Calculated properties

compound & case & functional & remark & thermochemical threshold energy at 0 K [eV] \\
\hline
reaction CFCl(g) + e⁻ → CCl(g) + F⁻(g) & - & PBE0-D3(BJ)//ωB97X-D3(BJ) & not checked against measurements & 1.67 \\
appearance of Cl⁺ from gaseous Ti(SiCl3)Cl3 under electron impact (co-products: Ti(SiCl3)Cl2 + 2 e⁻) & - & B2GP-PLYP-D3(BJ)//ωB97X-D3(BJ) & not checked against measurements & 16.80 \\
ionizing electron–Ru(CO)3(NH3) collision producing Ru(CO)2(NH3) + CO⁺ + 2e in the gas phase & - & r2SCAN-D4//ωB97X-D3(BJ) & not checked against measurements & 15.78 \\
reaction HfOF(g) + e⁻ → HfO(g) + F⁻(g) & - & ωB97M-V//ωB97X-D3(BJ) & not checked against measurements & 2.38 \\
e + CoOI → I + CoO+ + 2e (dissociative ionization, gas phase) & - & B2GP-PLYP-D3(BJ)//ωB97X-D3(BJ) & not checked against measurements & 11.60 \\
gas-phase dissociative ionization e⁻ + Ru(allyl)(CO)2 → Ru(allyl)(CO) + CO⁺ + 2 e⁻ & - & ωB97M-V//ωB97X-D3(BJ) & not checked against measurements & 16.12 \\
the gas-phase dissociative ionization e⁻ + SnCl3(OMe) → SnCl3 + OCH3⁺ (rearranged) + 2 e⁻ & - & r2SCAN-D4//ωB97X-D3(BJ) & not checked against measurements & 10.22 \\
the gas-phase dissociative ionization e⁻ + ZrMeCl3 → ZrCl3 + CH3⁺ + 2 e⁻ & - & r2SCAN-D4//ωB97X-D3(BJ) & not checked against measurements & 13.00 \\
the gas-phase dissociative electron attachment e⁻ + CuCp(N2) → Cu(N2) + Cp⁻ & - & B2GP-PLYP-D3(BJ)//ωB97X-D3(BJ) & not checked against measurements; a ligand is only loosely held, with no true bond & 1.73 \\
gas-phase dissociative electron attachment e⁻ + Sn(nBu)Cl3 → Sn(nBu)Cl2⁻ + Cl & - & B2GP-PLYP-D3(BJ)//ωB97X-D3(BJ) & not checked against measurements & 0.64 \\
gas-phase dissociative ionization e⁻ + Ni(CO)(PMe3) → Ni(PMe3)⁺ + CO + 2 e⁻ & - & r2SCAN-D4//ωB97X-D3(BJ) & not checked against measurements; the double hybrid and the other functionals disagree & 8.45 \\
the gas-phase dissociative ionization e⁻ + SiClBrI → SiBrI⁺ + Cl + 2 e⁻ & - & CCSD(T)//ωB97X-D3(BJ) & not checked against measurements & 11.79 \\
the gas-phase ion-pair formation e⁻ + InMe2(OSiH3) → InMe(OSiH3)⁺ + CH3⁻ + e⁻ & - & B2GP-PLYP-D3(BJ)//ωB97X-D3(BJ) & not checked against measurements & 9.32 \\
gas-phase dissociative ionization e⁻ + Cu(nacnac)(CO) → Cu(CO) + nacnac⁺ (rearranged) + 2 e⁻ & nacnac: N,N'-dimethyl-2,4-pentanediiminato & B2GP-PLYP-D3(BJ)//ωB97X-D3(BJ) & not checked against measurements & 9.21 \\
gas-phase ion-pair formation e⁻ + Ir(acac)(C2H4) → Ir(acac)⁻ + C2H4⁺ + e⁻ & acac: acetylacetonato & r2SCAN-D4//ωB97X-D3(BJ) & not checked against measurements; a ground state's spin is unsure & 12.03 \\
electron attachment to an isolated MgBr(NH2) molecule with dissociation into neutral MgBr and the NH2⁻ anion & - & CCSD(T)//ωB97X-D3(BJ) & not checked against measurements & 2.85 \\
gas-phase dissociative ionization e⁻ + SiH(OMe)2 → Si(OMe)2⁺ + H + 2 e⁻ & - & ωB97M-V//ωB97X-D3(BJ) & not checked against measurements & 10.15 \\
formation of the GeF2(OH)⁺/F⁻ ion pair in electron collisions with free GeF3(OH) molecules & - & CCSD(T)//ωB97X-D3(BJ) & not checked against measurements & 11.29 \\
gas-phase dissociative ionization e⁻ + Si(tBu)Cl3 → SiCl3 + tBu⁺ + 2 e⁻ & - & PBE0-D3(BJ)//ωB97X-D3(BJ) & not checked against measurements & 10.18 \\
the gas-phase dissociative ionization e⁻ + TeCl(OEt) → Te(OEt) + Cl⁺ + 2 e⁻ & - & B2GP-PLYP-D3(BJ)//ωB97X-D3(BJ) & not checked against measurements & 15.58 \\
the gas-phase dissociative ionization e⁻ + TaCl2 → TaCl⁺ + Cl + 2 e⁻ & - & CCSD(T)//ωB97X-D3(BJ) & not checked against measurements; a ground state's spin is unsure & 12.56 \\
the gas-phase dissociative electron attachment e⁻ + SiF(NHMe) → SiF + NHMe⁻ & - & B2GP-PLYP-D3(BJ)//ωB97X-D3(BJ) & not checked against measurements & 4.01 \\
the gas-phase dissociative electron attachment e⁻ + IF2 → IF⁻ + F & - & CCSD(T)//ωB97X-D3(BJ) & not checked against measurements & 0.04 \\
gas-phase dissociative ionization e⁻ + TaCl5(NMe3) → TaCl5⁺ + NMe3 + 2 e⁻ & - & B2GP-PLYP-D3(BJ)//ωB97X-D3(BJ) & not checked against measurements & 11.46 \\
gas-phase dissociative ionization e⁻ + Sn(OH)(dmap) → Sn(dmap)⁺ + OH + 2 e⁻ & dmap: 1-dimethylamino-2-propoxo & B2GP-PLYP-D3(BJ)//ωB97X-D3(BJ) & not checked against measurements & 9.43 \\
e + RuF2(NH2) → F + RuF(NH2)+ + 2e (dissociative ionization, gas phase) & - & CCSD(T)//ωB97X-D3(BJ) & not checked against measurements; a ground state's spin is unsure & 12.58 \\
reaction MoO2Cl(NH2)(g) + e⁻ → MoO2Cl⁺(g) + NH2(g) + 2e⁻ & - & CCSD(T)//ωB97X-D3(BJ) & not checked against measurements; some of this molecule's thresholds have a large triples correction & 13.21 \\
gas-phase dissociative ionization e⁻ + GeMe3(OCH2CF3) → GeMe3⁺ + OCH2CF3 + 2 e⁻ & - & ωB97M-V//ωB97X-D3(BJ) & not checked against measurements & 10.40 \\
formation of the InCl(OCH2CF3)⁺/Cl⁻ ion pair in electron collisions with free InCl2(OCH2CF3) molecules & - & PBE0-D3(BJ)//ωB97X-D3(BJ) & not checked against measurements & 7.87 \\
gas-phase dissociative electron attachment e⁻ + Hf(OiPr)4 → Hf(OiPr)3⁻ + OiPr & - & B2GP-PLYP-D3(BJ)//ωB97X-D3(BJ) & not checked against measurements & 4.94 \\
gas-phase dissociative electron attachment e⁻ + WCl5(SMe2) → WCl4(SMe2) + Cl⁻ & - & B2GP-PLYP-D3(BJ)//ωB97X-D3(BJ) & not checked against measurements & -0.75 \\
the gas-phase dissociative electron attachment e⁻ + SiClBr2I → SiBr2I⁻ + Cl & - & r2SCAN-D4//ωB97X-D3(BJ) & not checked against measurements & 1.32 \\